## BaTiTeO₆ (space group P312), free carriers (electrons)
HSE06 with spin–orbit coupling results
Seebeck coefficient at 300 K and a carrier concentration of 1e+18 cm⁻³: -493 μV/K
Seebeck coefficient at 300 K and a carrier concentration of 1e+19 cm⁻³: -298 μV/K
Seebeck coefficient at 300 K and a carrier concentration of 1e+20 cm⁻³: -129 μV/K
Seebeck coefficient at 300 K and a carrier concentration of 1e+21 cm⁻³: -34 μV/K

## RbVO₂(SO₄)·3H₂O (space group P2₁), free carriers (electrons)
HSE06 with spin–orbit coupling results
remark: The electrons are so heavy that they may hop rather than move in bands, which the calculation assumes
Seebeck coefficient at 300 K and a carrier concentration of 1e+18 cm⁻³: -753 μV/K
Seebeck coefficient at 300 K and a carrier concentration of 1e+19 cm⁻³: -555 μV/K
Seebeck coefficient at 300 K and a carrier concentration of 1e+20 cm⁻³: -357 μV/K
Seebeck coefficient at 300 K and a carrier concentration of 1e+21 cm⁻³: -160 μV/K

## BaAl₂O(BO₃)₂ (space group R32), free carriers (electrons)
HSE06 with spin–orbit coupling results
Seebeck coefficient at 300 K and a carrier concentration of 1e+18 cm⁻³: -414 μV/K
Seebeck coefficient at 300 K and a carrier concentration of 1e+19 cm⁻³: -222 μV/K
Seebeck coefficient at 300 K and a carrier concentration of 1e+20 cm⁻³: -73 μV/K

## Sr₂Ta₂O₇ (strontium pyrotantalate) (space group Fd3̄m), p-type conduction
r2SCAN with spin–orbit coupling results
Seebeck coefficient at 300 K and a carrier concentration of 1e+18 cm⁻³: 665 μV/K
Seebeck coefficient at 300 K and a carrier concentration of 1e+19 cm⁻³: 467 μV/K
Seebeck coefficient at 300 K and a carrier concentration of 1e+20 cm⁻³: 275 μV/K
Seebeck coefficient at 300 K and a carrier concentration of 1e+21 cm⁻³: 111 μV/K

## Sc₂Te₃ (scandium sesquitelluride) (space group P2₁/m), free carriers (electrons)
HSE06 with spin–orbit coupling results
Seebeck coefficient at 300 K and a carrier concentration of 1e+18 cm⁻³: -562 μV/K
Seebeck coefficient at 300 K and a carrier concentration of 1e+19 cm⁻³: -366 μV/K
Seebeck coefficient at 300 K and a carrier concentration of 1e+20 cm⁻³: -190 μV/K
Seebeck coefficient at 300 K and a carrier concentration of 1e+21 cm⁻³: -54 μV/K

## LiAlSiO₄·H₂O (space group Pna2₁), free carriers (electrons)
r2SCAN with spin–orbit coupling results
Seebeck coefficient at 300 K and a carrier concentration of 1e+18 cm⁻³: -408 μV/K
Seebeck coefficient at 300 K and a carrier concentration of 1e+19 cm⁻³: -217 μV/K
Seebeck coefficient at 300 K and a carrier concentration of 1e+20 cm⁻³: -70 μV/K

## NH₄AgMoS₄ (space group I4̄), free carriers (electrons)
HSE06 with spin–orbit coupling results
Seebeck coefficient at 300 K and a carrier concentration of 1e+18 cm⁻³: -586 μV/K
Seebeck coefficient at 300 K and a carrier concentration of 1e+19 cm⁻³: -389 μV/K
Seebeck coefficient at 300 K and a carrier concentration of 1e+20 cm⁻³: -201 μV/K
Seebeck coefficient at 300 K and a carrier concentration of 1e+21 cm⁻³: -82 μV/K

## SiS2-type beryllium diiodide, free carriers (electrons)
HSE06 with spin–orbit coupling results
Seebeck coefficient at 300 K and a carrier concentration of 1e+18 cm⁻³: -533 μV/K
Seebeck coefficient at 300 K and a carrier concentration of 1e+19 cm⁻³: -336 μV/K
Seebeck coefficient at 300 K and a carrier concentration of 1e+20 cm⁻³: -148 μV/K
Seebeck coefficient at 300 K and a carrier concentration of 1e+21 cm⁻³: -38 μV/K

## CuC2N3 (space group Cmcm), electrons
r2SCAN with spin–orbit coupling results
Seebeck coefficient at 300 K and a carrier concentration of 1e+18 cm⁻³: -456 μV/K
Seebeck coefficient at 300 K and a carrier concentration of 1e+19 cm⁻³: -262 μV/K
Seebeck coefficient at 300 K and a carrier concentration of 1e+20 cm⁻³: -98 μV/K
Seebeck coefficient at 300 K and a carrier concentration of 1e+21 cm⁻³: -32 μV/K

## C₆H₆AgClN₄O₄ (space group P1̄), p-type conduction
HSE06 with spin–orbit coupling results
Seebeck coefficient at 300 K and a carrier concentration of 1e+18 cm⁻³: 706 μV/K
Seebeck coefficient at 300 K and a carrier concentration of 1e+19 cm⁻³: 507 μV/K
Seebeck coefficient at 300 K and a carrier concentration of 1e+20 cm⁻³: 310 μV/K
Seebeck coefficient at 300 K and a carrier concentration of 1e+21 cm⁻³: 118 μV/K

## ordered Ba₁.₅Ca₀.₅GeO₄ (space group P3̄m1), p-type conduction
r2SCAN with spin–orbit coupling results
remark: The holes are so heavy that they may hop rather than move in bands, which the calculation assumes
Seebeck coefficient at 300 K and a carrier concentration of 1e+18 cm⁻³: 775 μV/K
Seebeck coefficient at 300 K and a carrier concentration of 1e+19 cm⁻³: 577 μV/K
Seebeck coefficient at 300 K and a carrier concentration of 1e+20 cm⁻³: 379 μV/K
Seebeck coefficient at 300 K and a carrier concentration of 1e+21 cm⁻³: 186 μV/K

## BaAg2Hg2O4 (space group P4/nbm), electrons
HSE06 with spin–orbit coupling results
Seebeck coefficient at 300 K and a carrier concentration of 1e+18 cm⁻³: -346 μV/K
Seebeck coefficient at 300 K and a carrier concentration of 1e+19 cm⁻³: -162 μV/K
Seebeck coefficient at 300 K and a carrier concentration of 1e+20 cm⁻³: -49 μV/K

## half-Heusler ZrNiSn (space group F-43m), electrons
HSE06 with spin–orbit coupling results
Seebeck coefficient at 300 K and a carrier concentration of 1e+18 cm⁻³: -522 μV/K
Seebeck coefficient at 300 K and a carrier concentration of 1e+19 cm⁻³: -325 μV/K
Seebeck coefficient at 300 K and a carrier concentration of 1e+20 cm⁻³: -143 μV/K
Seebeck coefficient at 300 K and a carrier concentration of 1e+21 cm⁻³: -38 μV/K

## AgSbTeO₆ (space group P3̄1c), p-type conduction
HSE06 with spin–orbit coupling results
Seebeck coefficient at 300 K and a carrier concentration of 1e+18 cm⁻³: 768 μV/K
Seebeck coefficient at 300 K and a carrier concentration of 1e+19 cm⁻³: 570 μV/K
Seebeck coefficient at 300 K and a carrier concentration of 1e+20 cm⁻³: 372 μV/K
Seebeck coefficient at 300 K and a carrier concentration of 1e+21 cm⁻³: 174 μV/K

## BaTiO3 (space group Amm2), holes
r2SCAN with spin–orbit coupling results
Seebeck coefficient at 300 K and a carrier concentration of 1e+18 cm⁻³: 708 μV/K
Seebeck coefficient at 300 K and a carrier concentration of 1e+19 cm⁻³: 510 μV/K
Seebeck coefficient at 300 K and a carrier concentration of 1e+20 cm⁻³: 314 μV/K
Seebeck coefficient at 300 K and a carrier concentration of 1e+21 cm⁻³: 131 μV/K

## YVO₂(SeO₃)₂ (space group Aem2), free carriers (electrons)
HSE06 with spin–orbit coupling results
Seebeck coefficient at 300 K and a carrier concentration of 1e+18 cm⁻³: -716 μV/K
Seebeck coefficient at 300 K and a carrier concentration of 1e+19 cm⁻³: -517 μV/K
Seebeck coefficient at 300 K and a carrier concentration of 1e+20 cm⁻³: -318 μV/K
Seebeck coefficient at 300 K and a carrier concentration of 1e+21 cm⁻³: -110 μV/K

## monoclinic dilithium carbonate, p-type conduction
HSE06 with spin–orbit coupling results
remark: The holes are so heavy that they may hop rather than move in bands, which the calculation assumes
Seebeck coefficient at 300 K and a carrier concentration of 1e+18 cm⁻³: 821 μV/K
Seebeck coefficient at 300 K and a carrier concentration of 1e+19 cm⁻³: 623 μV/K
Seebeck coefficient at 300 K and a carrier concentration of 1e+20 cm⁻³: 424 μV/K
Seebeck coefficient at 300 K and a carrier concentration of 1e+21 cm⁻³: 226 μV/K

## CaAg₂S₂ (space group P3̄m1), free carriers (electrons)
r2SCAN with spin–orbit coupling results
Seebeck coefficient at 300 K and a carrier concentration of 1e+18 cm⁻³: -296 μV/K
Seebeck coefficient at 300 K and a carrier concentration of 1e+19 cm⁻³: -123 μV/K
Seebeck coefficient at 300 K and a carrier concentration of 1e+20 cm⁻³: -34 μV/K

## ThPtSn (space group F-43m), electrons
HSE06 with spin–orbit coupling results
Seebeck coefficient at 300 K and a carrier concentration of 1e+18 cm⁻³: -565 μV/K
Seebeck coefficient at 300 K and a carrier concentration of 1e+19 cm⁻³: -368 μV/K
Seebeck coefficient at 300 K and a carrier concentration of 1e+20 cm⁻³: -184 μV/K
Seebeck coefficient at 300 K and a carrier concentration of 1e+21 cm⁻³: -55 μV/K

## B1 aluminium nitride, p-type conduction
HSE06 with spin–orbit coupling results
Seebeck coefficient at 300 K and a carrier concentration of 1e+18 cm⁻³: 636 μV/K
Seebeck coefficient at 300 K and a carrier concentration of 1e+19 cm⁻³: 438 μV/K
Seebeck coefficient at 300 K and a carrier concentration of 1e+20 cm⁻³: 246 μV/K
Seebeck coefficient at 300 K and a carrier concentration of 1e+21 cm⁻³: 85 μV/K

## La₂Ti₂SiO₉ (space group C2/m), free carriers (electrons)
HSE06 with spin–orbit coupling results
Seebeck coefficient at 300 K and a carrier concentration of 1e+18 cm⁻³: -683 μV/K
Seebeck coefficient at 300 K and a carrier concentration of 1e+19 cm⁻³: -485 μV/K
Seebeck coefficient at 300 K and a carrier concentration of 1e+20 cm⁻³: -284 μV/K
Seebeck coefficient at 300 K and a carrier concentration of 1e+21 cm⁻³: -70 μV/K

## BiSiF₇ (space group P2₁), free carriers (electrons)
HSE06 with spin–orbit coupling results
remark: The electrons are so heavy that they may hop rather than move in bands, which the calculation assumes
Seebeck coefficient at 300 K and a carrier concentration of 1e+18 cm⁻³: -714 μV/K
Seebeck coefficient at 300 K and a carrier concentration of 1e+19 cm⁻³: -516 μV/K
Seebeck coefficient at 300 K and a carrier concentration of 1e+20 cm⁻³: -319 μV/K
Seebeck coefficient at 300 K and a carrier concentration of 1e+21 cm⁻³: -133 μV/K

## LaHO (lanthanum hydride oxide) (space group P4/nmm), free carriers (electrons)
HSE06 with spin–orbit coupling results
Seebeck coefficient at 300 K and a carrier concentration of 1e+18 cm⁻³: -426 μV/K
Seebeck coefficient at 300 K and a carrier concentration of 1e+19 cm⁻³: -234 μV/K
Seebeck coefficient at 300 K and a carrier concentration of 1e+20 cm⁻³: -82 μV/K
Seebeck coefficient at 300 K and a carrier concentration of 1e+21 cm⁻³: -37 μV/K

## vaterite-type yttrium orthoborate (space group C2/c), p-type conduction
HSE06 with spin–orbit coupling results
Seebeck coefficient at 300 K and a carrier concentration of 1e+18 cm⁻³: 740 μV/K
Seebeck coefficient at 300 K and a carrier concentration of 1e+19 cm⁻³: 542 μV/K
Seebeck coefficient at 300 K and a carrier concentration of 1e+20 cm⁻³: 343 μV/K
Seebeck coefficient at 300 K and a carrier concentration of 1e+21 cm⁻³: 147 μV/K